| Compound | Space group | Method | Result |
|---|---|---|---|
| Sc₃RhB₂ (scandium rhodium boride) | Pmmm | r2SCAN | largest atomic moment 0.28 μB; magnetisation 0.00 T; size of the spin polarisation at Fermi level 0.00 %; lead of parallel spins over the best other order -7 meV per magnetic atom |
| FeScO₃ (iron scandium oxide) | Pnma | r2SCAN | bulk modulus 197 GPa |